YOF in C2/c | r2SCAN meta-GGA | compression modulus: 123 GPa